{"compound": "monoclinic NiFeSe4", "space_group": "P21/c, no. 14", "system": "at 300 K", "method": "r²SCAN", "3rd-order/2nd-order force ratio in percent for thermal displacements with classical statistics": 13, "percent 4-phonon contribution to τ⁻¹ of heat-carrying phonons": 7, "percentage of κ_lat carried by phonon coherences": 2}
{"compound": "tetragonal PbS2", "space_group": "I4/mcm, no. 140", "system": "negative charge carriers (e⁻)", "method": "HSE06 + spin-orbit coupling", "Seebeck coefficient S at T = 600 K and doping concentration 1e+18 cm⁻³ [μV/K]": -189, "Seebeck coefficient S at T = 600 K and doping concentration 1e+19 cm⁻³ [μV/K]": -286, "Seebeck coefficient S at T = 600 K and doping concentration 1e+20 cm⁻³ [μV/K]": -124}
{"compound": "monoclinic SrLaMgTaO6", "space_group": "Pc, no. 7", "system": "at 300 K", "method": "r²SCAN", "median mean free path Λ of thermal energy carriers [nm]": 66, "v_median of heat-carrying phonons [km/s]": 3.1, "median lifetime of the phonons responsible for heat conduction [ps]": 14}
{"compound": "orthorhombic TmCuB5O10", "space_group": "Ibam, no. 72", "system": "at 600 K", "method": "r²SCAN", "median mean free path Λ of thermal energy carriers [nm]": 4.3, "v_median of heat-carrying phonons [km/s]": 3.1, "median lifetime of the phonons responsible for heat conduction [ps]": 1.8}
{"compound": "monoclinic Bi2MgO4", "space_group": "C2/m, no. 12", "system": "negative charge carriers (e⁻)", "method": "r2SCAN + spin-orbit coupling", "Seebeck coefficient S at T = 600 K and doping concentration 1e+18 cm⁻³ [μV/K]": -523, "Seebeck coefficient S at T = 600 K and doping concentration 1e+19 cm⁻³ [μV/K]": -327, "Seebeck coefficient S at T = 600 K and doping concentration 1e+20 cm⁻³ [μV/K]": -147, "Seebeck coefficient S at T = 600 K and doping concentration 1e+21 cm⁻³ [μV/K]": -55}
{"compound": "tetragonal Cu4CdZnSn2S8", "space_group": "P-42m, no. 111", "system": "negative charge carriers (e⁻)", "method": "HSE06 + spin-orbit coupling", "Seebeck coefficient S at T = 900 K and doping concentration 1e+18 cm⁻³ [μV/K]": -419, "Seebeck coefficient S at T = 900 K and doping concentration 1e+19 cm⁻³ [μV/K]": -231, "Seebeck coefficient S at T = 900 K and doping concentration 1e+20 cm⁻³ [μV/K]": -101}
{"compound": "Fe4O3F5", "space_group": "Cmcm", "system": "at 600 K", "method": "r2SCAN+U", "phonon thermal conductivity [W m-1 K-1]": 3.6, "κ_lat without phonon-isotope scattering [W m-1 K-1]": 3.6, "lattice thermal conductivity at a grain size of 100 nm [W m-1 K-1]": 3.3, "lattice thermal diffusivity αL [mm²/s]": 1.0, "isochoric heat capacity Cv [MJ/(m³ K)]": 3.48, "anharmonic phonon linewidth as a percentage of phonon frequency (weighted by heat capacity)": 5.5}
{"compound": "KLa2NbO6", "space_group": "C2/m", "system": "at 600 K", "method": "r²SCAN", "κL along a [W m-1 K-1]": 2.3, "κL,b [W m-1 K-1]": 2.6, "phonon thermal conductivity parallel to c [W m-1 K-1]": 1.9}
{"compound": "triclinic La3Y5O12", "space_group": "P1, no. 1", "method": "r²SCAN", "remark": "signs depend on the cell's orientation", "electronic contribution to the Pockels coefficient r11 [pm/V]": 0.09, "electronic contribution to the Pockels coefficient r43 [pm/V]": -0.13, "electronic contribution to the Pockels coefficient r22 [pm/V]": 0.10, "electronic contribution to the Pockels coefficient r32 [pm/V]": -0.12, "electronic contribution to the Pockels coefficient r13 [pm/V]": 0.01, "electronic contribution to the Pockels coefficient r53 [pm/V]": -0.06}
{"compound": "LaOBr", "space_group": "P4/nmm", "system": "at 300 K", "method": "r²SCAN", "3rd-order/2nd-order force ratio in percent for thermal displacements with classical statistics": 14, "percent 4-phonon contribution to τ⁻¹ of heat-carrying phonons": 9, "percentage of κ_lat carried by phonon coherences": 3}
{"compound": "rhombohedral BiAuSeS", "space_group": "R3m, no. 160", "method": "r²SCAN", "refractive index for light polarized perpendicular to the c axis": 3.051, "refractive index for polarisation parallel to the c-axis": 3.150}
{"compound": "trigonal ordered CdSe0.5S0.5", "space_group": "P3m1, no. 156", "method": "HSE06 + spin-orbit coupling", "Seebeck tensor component Saa at 900 K without doping [μV/K]": -584, "c-axis Seebeck coefficient αc (undoped, T = 900 K) [μV/K]": -874}
{"compound": "As8Te9", "space_group": "R-3m", "method": "r2SCAN+rVV10", "ΔHf [eV per atom]": 0.03}
{"compound": "BaBi2O6", "space_group": "P-31m", "method": "r²SCAN", "high-frequency dielectric constant": 3.97, "ε_ion": 7.47, "index of refraction (n)": 1.99, "n_max − n_min": 0.289, "normal-incidence reflectivity from ε∞": 0.110, "clamped-ion polarisability [Å³ per formula unit]": 18.7}
{"compound": "tetragonal Ta", "space_group": "P-421m, no. 113", "method": "r²SCAN", "upper limit of the phonon spectrum [cm⁻¹]": 234, "average phonon frequency ⟨ω⟩ [cm⁻¹]": 129, "Debye temp. (from avg. phonon frequency) [K]": 247, "largest phonon DOS gap [cm⁻¹]": 0, "zero-point energy (ZPE) [meV per atom]": 23.9, "specific heat capacity at constant volume cV (T = 298 K) [J/(g K)]": 0.133, "measured": "Ta (Im-3m): Debye temperature 240 K (low-temperature value)"}
{"compound": "rhombohedral CuAuF6", "space_group": "R-3, no. 148", "method": "HSE06", "high-frequency dielectric constant": 7.62, "index of refraction (n)": 2.76, "n_max − n_min": 0.170, "normal-incidence reflectivity from ε∞": 0.219, "clamped-ion polarisability [Å³ per formula unit]": 17.1}